Simulation summary

Formula & Space group & Functional & Result \\
\hline
In₆AlAs₆P & R3m & PBEsol & C44 24.83 GPa; polycrystalline Poisson's ratio ν (Hill average) 0.293; HV (empirical estimate) 4.275 GPa; polycrystalline longitudinal elastic wave velocity vl 4.285 km s⁻¹; vt (polycrystal) 2.320 km s⁻¹; Debye temperature from elastic constants 257.0 K \\
ZrCuIn₅ & P4/mmm & PET-MAD-S 1.6 (machine-learned potential) & C44 13.68 GPa; polycrystalline Poisson's ratio ν (Hill average) 0.380; polycrystalline longitudinal elastic wave velocity vl 3.421 km s⁻¹; vt (polycrystal) 1.503 km s⁻¹; Debye temperature from elastic constants 180.9 K \\
ScTiIrGa & P4mm & MACE-MPA-0 (machine-learned potential) & C44 52.60 GPa; polycrystalline Poisson's ratio ν (Hill average) 0.322; polycrystalline longitudinal elastic wave velocity vl 4.580 km s⁻¹; vt (polycrystal) 2.349 km s⁻¹; Debye temperature from elastic constants 305.6 K \\
CsKSe & F-43m & PBEsol & C44 3.95 GPa; polycrystalline Poisson's ratio ν (Hill average) 0.347; polycrystalline longitudinal elastic wave velocity vl 2.619 km s⁻¹; vt (polycrystal) 1.267 km s⁻¹; Debye temperature from elastic constants 121.4 K \\
Ga₅Al₂NAs₆ & R3m & PBEsol & C44 34.06 GPa; polycrystalline Poisson's ratio ν (Hill average) 0.322; HV (empirical estimate) 4.551 GPa; polycrystalline longitudinal elastic wave velocity vl 4.850 km s⁻¹; vt (polycrystal) 2.487 km s⁻¹; Debye temperature from elastic constants 300.2 K \\
SrMg₃Cd₂ & P6/mmm & PET-OMat-S (machine-learned potential) & C44 20.07 GPa; polycrystalline Poisson's ratio ν (Hill average) 0.296; polycrystalline longitudinal elastic wave velocity vl 3.654 km s⁻¹; vt (polycrystal) 1.967 km s⁻¹; Debye temperature from elastic constants 218.8 K \\
TiAlGe & P-62m & PET-OMat-S (machine-learned potential) & C44 31.56 GPa; polycrystalline Poisson's ratio ν (Hill average) 0.372; polycrystalline longitudinal elastic wave velocity vl 5.488 km s⁻¹; vt (polycrystal) 2.475 km s⁻¹; Debye temperature from elastic constants 328.9 K \\
MgHg4Se4Te & I-4m2 & MACE-MPA-0 (machine-learned potential) & C44 21.56 GPa; polycrystalline Poisson's ratio ν (Hill average) 0.335; polycrystalline longitudinal elastic wave velocity vl 2.925 km s⁻¹; vt (polycrystal) 1.456 km s⁻¹; Debye temperature from elastic constants 154.2 K \\
CdIn₂GeSb₄ & I-42m & PBEsol & C44 26.95 GPa; maximum zone-centre vibrational frequency of the computational cell 208.8 cm⁻¹; polycrystalline Poisson's ratio ν (Hill average) 0.302; polycrystalline longitudinal elastic wave velocity vl 3.553 km s⁻¹; vt (polycrystal) 1.893 km s⁻¹; Debye temperature from elastic constants 196.7 K \\
Hg₅Se₂Te₃ & R3m & Stillinger-Weber (force field) & C44 14.21 GPa; polycrystalline Poisson's ratio ν (Hill average) 0.345; polycrystalline longitudinal elastic wave velocity vl 2.856 km s⁻¹; vt (polycrystal) 1.388 km s⁻¹; Debye temperature from elastic constants 147.2 K \\
V4GaSi & P4/mmm & SevenNet-l3i5 (machine-learned potential) & C44 51.40 GPa; polycrystalline Poisson's ratio ν (Hill average) 0.354; polycrystalline longitudinal elastic wave velocity vl 5.531 km s⁻¹; vt (polycrystal) 2.626 km s⁻¹; Debye temperature from elastic constants 368.7 K \\
K₂MgBr₂I₂ & I4/mmm & PBEsol & C44 4.12 GPa; maximum zone-centre vibrational frequency of the computational cell 223.6 cm⁻¹; polycrystalline Poisson's ratio ν (Hill average) 0.306; polycrystalline longitudinal elastic wave velocity vl 2.785 km s⁻¹; vt (polycrystal) 1.472 km s⁻¹; Debye temperature from elastic constants 150.2 K \\
Sn₂TeSe₆ & P-31m & rVV10 & C44 9.73 GPa; maximum zone-centre vibrational frequency of the computational cell 218.5 cm⁻¹; polycrystalline Poisson's ratio ν (Hill average) 0.300 \\
CaMgAgLa & F-43m & HSE06 & C44 22.14 GPa; polycrystalline Poisson's ratio ν (Hill average) 0.279; polycrystalline longitudinal elastic wave velocity vl 3.686 km s⁻¹; vt (polycrystal) 2.039 km s⁻¹; Debye temperature from elastic constants 219.9 K \\
Mg₃Hg₅S₅Te₃ & P3m1 & PET-OMat-S (machine-learned potential) & C44 11.31 GPa; polycrystalline Poisson's ratio ν (Hill average) 0.355; polycrystalline longitudinal elastic wave velocity vl 3.205 km s⁻¹; vt (polycrystal) 1.518 km s⁻¹; Debye temperature from elastic constants 165.3 K \\
Hf₃TaN₃ & R3m & SevenNet-0 (machine-learned potential) & C44 56.48 GPa; polycrystalline Poisson's ratio ν (Hill average) 0.378; polycrystalline longitudinal elastic wave velocity vl 4.453 km s⁻¹; vt (polycrystal) 1.973 km s⁻¹; Debye temperature from elastic constants 281.3 K \\
TaV₅C₃ & R3 & PET-MAD-S 1.6 (machine-learned potential) & C44 68.48 GPa; polycrystalline Poisson's ratio ν (Hill average) 0.272; polycrystalline longitudinal elastic wave velocity vl 6.932 km s⁻¹; vt (polycrystal) 3.881 km s⁻¹; Debye temperature from elastic constants 572.7 K \\
CsNdSe₂ & R-3m & SevenNet-l3i5 (machine-learned potential) & C44 15.95 GPa; polycrystalline Poisson's ratio ν (Hill average) 0.277; polycrystalline longitudinal elastic wave velocity vl 3.148 km s⁻¹; vt (polycrystal) 1.749 km s⁻¹; Debye temperature from elastic constants 176.5 K \\
Hg₂STe & I-42d & PBEsol & C44 22.65 GPa; polycrystalline Poisson's ratio ν (Hill average) 0.367; polycrystalline longitudinal elastic wave velocity vl 2.976 km s⁻¹; vt (polycrystal) 1.365 km s⁻¹; Debye temperature from elastic constants 147.9 K \\
La₂ZnPdO₆ & R-3 & PET-OMat-S (machine-learned potential) & C44 49.84 GPa; polycrystalline Poisson's ratio ν (Hill average) 0.344; polycrystalline longitudinal elastic wave velocity vl 5.456 km s⁻¹; vt (polycrystal) 2.661 km s⁻¹; Debye temperature from elastic constants 381.4 K \\
Sc₂AlN & P6₃/mmc & MACE-MPA-0 (machine-learned potential) & C44 67.06 GPa; polycrystalline Poisson's ratio ν (Hill average) 0.185; polycrystalline longitudinal elastic wave velocity vl 7.401 km s⁻¹; vt (polycrystal) 4.599 km s⁻¹; Debye temperature from elastic constants 600.5 K \\
Sc₂ZrAl₆ & P6/mmm & PET-OMat-S (machine-learned potential) & C44 73.56 GPa; polycrystalline Poisson's ratio ν (Hill average) 0.216; polycrystalline longitudinal elastic wave velocity vl 7.133 km s⁻¹; vt (polycrystal) 4.291 km s⁻¹; Debye temperature from elastic constants 536.3 K \\
ZrTi2InB & P4/mmm & PET-OMat-S (machine-learned potential) & C44 65.02 GPa; polycrystalline Poisson's ratio ν (Hill average) 0.218; polycrystalline longitudinal elastic wave velocity vl 6.198 km s⁻¹; vt (polycrystal) 3.720 km s⁻¹; Debye temperature from elastic constants 470.4 K \\
In₂Ga₂Al₃Sb₇ & R3m & PBEsol & C44 23.47 GPa; polycrystalline Poisson's ratio ν (Hill average) 0.277; HV (empirical estimate) 3.900 GPa; polycrystalline longitudinal elastic wave velocity vl 4.064 km s⁻¹; vt (polycrystal) 2.259 km s⁻¹; Debye temperature from elastic constants 239.7 K \\